Calculated properties

wurtzite Ga0.75Sc0.25N with B on 16.7% of the cation sites, stress-free, one quasi-random Ga28Sc12B8N48 cell; r2SCAN+rVV10; density 5.111 g/cm³; effective polar phonon frequency (perpendicular to c) 549 cm-1; effective polar phonon frequency (along c) 460 cm-1
Y-doped polar orthorhombic Hf0.5Zr0.5O2 (Pca2₁) with Y on 6.25% of cation sites and charge-compensating vacancies on 1.56% of O sites, cell and ions relaxed to zero stress, single Hf15Zr15Y2O63 SQS cell, single-domain state, 1 along the long axis, 3 along P measured from the fluorite phase; DFT-PBEsol (remark: not checked against measurements); piezoelectric constant d33 -2.2 pm/V; piezoelectric constant d31 -1.6 pm/V; piezoelectric constant d32 -2.6 pm/V; piezoelectric constant d15 -2.4 pm/V; piezoelectric constant d24 8.6 pm/V; piezoelectric constant d33,f of a clamped film (along c) -3.64 pm/V